Calculations on VNi₅ (#12) with DFT-HSE06 yield a cell volume per atom of 10.7 Å³ per atom.
With r²SCAN+SOC, we obtain for BaPdLiGa (#160) a near-Fermi-level density of states (DOS, window half-width ≈ 0.2 eV) of 0.720 states/eV per atom.
Calculations on C₁₈H₈B₂N₄O₄ (#2) (at a pressure of 2 GPa) with DFT (LDA) (remark: doubtful) yield an electron effective mass of 2.12 m_e.
With DFT-r2SCAN, we obtain for BAl₆P₂As₅ (#44) (under biaxial strain of +1% in the (001) plane) a directionally averaged hole effective mass (harmonic mean) of 0.321 m_e, an E_strained − E_unstrained of 1.768 meV/atom and an average in-plane normal stress (+ tensile, − compressive) of 1.339 GPa.
With evGW0@r²SCAN, we obtain for ordered Cs₀.₅K₀.₅O₄Br₀.₅Cl₀.₅ (#160) a calculated band gap of 8.67 eV.
Calculations on Ti₂VS₄Te₂ (#156) with rev-vdW-DF2 yield a near-Fermi-level density of states (DOS, window half-width ≈ 0.2 eV) of 0.699 states/eV per atom, a degree of spin polarisation around E_F of 5.95 % and a highest spin magnetic moment among all atomic sites of 0.816 Bohr magnetons.
With PET-MAD-S 1.6+D3(BJ) (machine-learned potential), we obtain for Al₇P₂As₃Sb₂ (#160) a ΔH_f of -0.47 eV/atom.
With DFT-r2SCAN, we obtain for Al₅NPAs₃ (#44) (fixed Ga₅NPAs₃ cell) a directionally averaged hole effective mass (harmonic mean) of 0.311 m_e.
Calculations on IrPd₄Zn₅ (#123) with DFT-PBEsol yield a cell volume per atom of 13.6 Å³ per atom.
With r²SCAN+rVV10, we obtain for Au4BSi (C2/m) (on the lattice of Pt4BSi) a calculated band gap of 0.00 eV.
Calculations on Al₄N₂PAs (#8) with MS-B86bl yield a near-Fermi-level density of states (DOS, window half-width ≈ 0.2 eV) of 0.065 states/eV per atom.
Calculations on Fe₆Al₂O (#225) (120° spin configuration) with DFT-PBEsol yield a total magnetic moment per atom of 0.00 Bohr magnetons per atom.
With DFT-PBEsol, we obtain for Pt₃GeS₄ (#25) (fixed Ni₃GeS₄ cell) a near-Fermi-level density of states (DOS, window half-width ≈ 0.2 eV) of 0.440 states/eV per atom.
With DFT-r2SCAN, we obtain for Ag4Mg5Tl (P4/mmm) (+1.5% biaxial strain in the (001) plane) a unit-cell edge length a of 3.340 Å, a unit cell dimension c of 17.49 Å, a density of 6.447 g/cc, an average nearest-neighbor distance of 2.906 Å, a d_min(Mg–first shell) of 2.867 Å and a first-shell Mg bond distance (max.) of 3.340 Å.
Calculations on Sc3Co2Ga (P4/mmm) (spins alternating (110) planes) with BEEF-vdW yield a near-Fermi-level density of states (DOS, window half-width ≈ 0.4 eV) of 0.647 states/eV per atom, a highest spin magnetic moment among all atomic sites of 0.000 Bohr magnetons and an energy relative to the ferromagnetically initialized state of 27.37 meV per Co atom.
Calculations on MnFe₂Pb₃ (#65) with r²SCAN+rVV10 yield a near-Fermi-level density of states (DOS, window half-width ≈ 0.2 eV) of 0.494 states/eV per atom, a degree of spin polarisation around E_F of -12.12 % and a highest spin magnetic moment among all atomic sites of 3.724 Bohr magnetons.